DFT results

- Rh2Ba8N in C2/m: r2SCAN+rVV10 maximum ρλ over the transport axes 76.9 ×10⁻¹⁶ Ω m², transport spin polarization -10 %
- HgZnSe4C4N4 in I-4: r2SCAN mh (∥ ab) 9.3 m_e, hole effective mass along the c axis 2.4 m_e
- C8H17N3O4 in P21: r2SCAN+rVV10 nearest-neighbour H–O distance 1.00 Å, nearest-neighbour H–N distance 1.02 Å, nearest-neighbour C–H distance 1.09 Å, nearest-neighbour C–O distance 1.23 Å
- Cu2YbNaF8 in I422: r2SCAN shifted to the HSE06 gap energy at which direct absorption first reaches 1 per micrometre 5.50 eV, theoretical onset energy in excess of the band gap Eg 0.27 eV, energy at which direct absorption first reaches 10 per micrometre 5.52 eV, direct absorption coefficient at 589 nm 0.00 per μm, η_max of an ideal 0.5 μm thick solar cell (direct transitions only) 0.0 %
- Ni4Pd2Pt3 in C2/m: r2SCAN magnitude of the Ni spin magnetic moment with spin-orbit coupling 0.98 Bohr magnetons, magnitude of the Pd spin magnetic moment with spin-orbit coupling 0.29 Bohr magnetons, magnitude of the Pt spin magnetic moment with spin-orbit coupling 0.33 Bohr magnetons, total spin mag. moment incl. SO coupling 5.13 μB per formula unit
- Lu6Co30P19 in P-6: r2SCAN volume 11.7 Å³ per atom
- Y2NiPt3Ga4 in P-4m2: r2SCAN 11 component of the elastic stiffness tensor in Voigt notation 135 GPa, 12 component of the elastic stiffness tensor in Voigt notation 133 GPa, 13 component of the elastic stiffness tensor in Voigt notation 127 GPa, 33 component of the elastic stiffness tensor in Voigt notation 185 GPa, 44 component of the elastic stiffness tensor in Voigt notation 46.6 GPa, 66 component of the elastic stiffness tensor in Voigt notation 37.0 GPa
- BiPtLa3 in Cmcm: r2SCAN+rVV10 volume magnetization μ0M 0.047 T, spin polarization P at the Fermi energy 12 %